{"compound": "CrS2", "space_group": "Fmm2", "system": "on the lattice of VS2", "method": "r2SCAN+D3(BJ)", "50th-percentile optical transition energy [eV]": 2.119}
{"compound": "Cu2BiAlSe4", "space_group": "I-42m", "method": "r2SCAN", "50th-percentile optical transition energy [eV]": 3.753}
{"compound": "SrTa2O6", "space_group": "P4/mmm", "system": "-1% biaxial strain in the (001) plane", "method": "PBEsol", "50th-percentile optical transition energy [eV]": 6.413, "ΔE vs. the undeformed cell [meV/atom]": 4.224, "average in-plane stress (tensile positive) [GPa]": -4.701}
{"compound": "GeF4", "space_group": "I-43m", "method": "rev-vdW-DF2", "50th-percentile optical transition energy [eV]": 12.48}
{"compound": "PbGe3Te4", "space_group": "R3m", "system": "at 3 GPa", "method": "LDA", "50th-percentile optical transition energy [eV]": 1.699}
{"compound": "BaZrTiO5", "space_group": "C2/c", "system": "on the lattice of BaZrGeO5", "method": "PBEsol", "50th-percentile optical transition energy [eV]": 7.528}
{"compound": "La2PbI2", "space_group": "R-3m", "system": "+1% biaxial strain in the (001) plane", "method": "HLE17", "50th-percentile optical transition energy [eV]": 1.220}
{"compound": "Ni2In-type CaH2", "space_group": "P63/mmc", "system": "started as P63/mmc", "method": "OFR2", "50th-percentile optical transition energy [eV]": 5.510}
{"compound": "CaTiPb2O6", "space_group": "F-43m", "method": "HSE06+BSE", "50th-percentile optical transition energy [eV]": 6.025}
{"compound": "Rb4Te3Se", "space_group": "Pm", "system": "on the lattice of Cs4Te3Se", "method": "PBEsol", "50th-percentile optical transition energy [eV]": 4.406}
{"compound": "Mg3ZnSeTe3", "space_group": "P3m1", "method": "r2SCAN", "50th-percentile optical transition energy [eV]": 5.554}
{"compound": "Ga2Al3P5", "space_group": "Cm", "system": "-0.75% uniaxial strain along [100]", "method": "r2SCAN", "50th-percentile optical transition energy [eV]": 5.123, "ΔE vs. the undeformed cell [meV/atom]": 0.622, "σ_uniaxial (tensile > 0) [GPa]": -1.235}
{"compound": "perovskite MgGeO3", "space_group": "Pnma", "method": "r2SCAN", "50th-percentile optical transition energy [eV]": 11.37}
{"compound": "Sb2STe2", "space_group": "P2/m", "system": "-1% uniaxial strain along [010]", "method": "HLE17", "50th-percentile optical transition energy [eV]": 2.065}
{"compound": "Pb3Be3S2Se4", "space_group": "Cm", "system": "-1.5% uniaxial strain along [010]", "method": "PBEsol", "50th-percentile optical transition energy [eV]": 4.097, "ΔE vs. the undeformed cell [meV/atom]": 1.138, "σ_uniaxial (tensile > 0) [GPa]": -0.987}
{"compound": "K2PdH3Cl", "space_group": "Amm2", "method": "SCAN", "50th-percentile optical transition energy [eV]": 6.962}
{"compound": "B4BiAsSb2", "space_group": "Amm2", "system": "-1.6% biaxial strain in the (001) plane", "method": "HLE17", "50th-percentile optical transition energy [eV]": 4.788}
{"compound": "Ti4Rh4Sb3As", "space_group": "P-43m", "method": "LDA", "50th-percentile optical transition energy [eV]": 2.876}
{"compound": "V2O5", "space_group": "Pnma", "method": "PBEsol", "50th-percentile optical transition energy [eV]": 5.689}
{"compound": "BaCaAl4O8", "space_group": "Pm", "system": "-2.25% biaxial strain in the (100) plane, other dimensions held", "method": "EV93", "50th-percentile optical transition energy [eV]": 12.11}
{"compound": "LiVO3", "space_group": "R-3", "method": "r2SCAN", "50th-percentile optical transition energy [eV]": 5.712}
{"compound": "MgCd2Zn2O5", "space_group": "I-4m2", "system": "+0.8% biaxial strain in the (001) plane", "method": "PBEsol", "50th-percentile optical transition energy [eV]": 4.015, "ΔE vs. the undeformed cell [meV/atom]": 0.346, "average in-plane stress (tensile positive) [GPa]": 0.564}
{"compound": "SiC2N4", "space_group": "Pn-3m", "system": "+3.6% biaxial strain in the (111) plane, other dimensions held", "method": "PBEsol", "50th-percentile optical transition energy [eV]": 5.712, "ΔE vs. the undeformed cell [meV/atom]": 35.50, "average in-plane stress (tensile positive) [GPa]": 7.245}
{"compound": "MgZnC", "space_group": "F-43m", "method": "r2SCAN0", "50th-percentile optical transition energy [eV]": 6.341}
{"compound": "CuNbO3", "space_group": "P21/c", "system": "+1.6% biaxial strain in the (100) plane, other dimensions held", "method": "r2SCAN", "50th-percentile optical transition energy [eV]": 3.406, "ΔE vs. the undeformed cell [meV/atom]": 6.066, "average in-plane stress (tensile positive) [GPa]": 5.762}
{"compound": "Ag6Si2O7", "space_group": "P2/c", "system": "-1.5% uniaxial strain along [010]", "method": "PBEsol", "50th-percentile optical transition energy [eV]": 4.452, "ΔE vs. the undeformed cell [meV/atom]": 0.689, "σ_uniaxial (tensile > 0) [GPa]": -0.949}
{"compound": "double perovskite Sr2AlTaO6", "space_group": "Fm-3m", "system": "-1% uniaxial strain along [110]", "method": "PBEsol", "50th-percentile optical transition energy [eV]": 8.978, "ΔE vs. the undeformed cell [meV/atom]": 1.140, "σ_uniaxial (tensile > 0) [GPa]": -2.950}
{"compound": "HfPtS3Te", "space_group": "P3m1", "system": "+3% uniaxial strain along [0001]", "method": "MN15-L", "50th-percentile optical transition energy [eV]": 3.271}
{"compound": "Zn2CuGaSe4", "space_group": "Fmm2", "method": "Hartree-Fock", "50th-percentile optical transition energy [eV]": 13.74}
{"compound": "stannite Cu2ZnGeS4", "method": "SOGGA", "50th-percentile optical transition energy [eV]": 4.278}
{"compound": "MgGeF6", "space_group": "P-31c", "method": "PBEsol", "50th-percentile optical transition energy [eV]": 14.33}
{"compound": "GeHfO3", "space_group": "P4mm", "method": "LAK", "50th-percentile optical transition energy [eV]": 6.905}